Computed values

Ba$_{4}$(HF$_{2}$)(PF$_{6}$)$_{3}$F$_{4}$ in P$\bar{1}$
functional: r2SCAN
single-crystal elastic constant C45: 2.2 GPa
single-crystal elastic constant C46: 1.4 GPa
single-crystal elastic constant C56: 1.3 GPa

La$_{2}$Ge$_{2}$Bi in Cmmm
functional: r2SCAN+rVV10
single-crystal elastic constant C44: 9.6 GPa
single-crystal elastic constant C55: 50.7 GPa
single-crystal elastic constant C66: 5.4 GPa

agricolaite (K$_{4}$UO$_{2}$(CO$_{3}$)$_{3}$)
functional: r2SCAN
single-crystal elastic constant C11: 45.3 GPa
single-crystal elastic constant C12: 23.7 GPa
single-crystal elastic constant C13: 24.8 GPa
single-crystal elastic constant C22: 65.7 GPa
single-crystal elastic constant C23: 21.7 GPa
single-crystal elastic constant C33: 49.8 GPa

AgTeSe in R3m
functional: r2SCAN+rVV10
single-crystal elastic constant C11: 58.6 GPa
single-crystal elastic constant C12: 42.2 GPa
single-crystal elastic constant C13: 49.7 GPa
single-crystal elastic constant C33: 120 GPa
single-crystal elastic constant C44: 6.6 GPa
single-crystal elastic constant C14: -0.2 GPa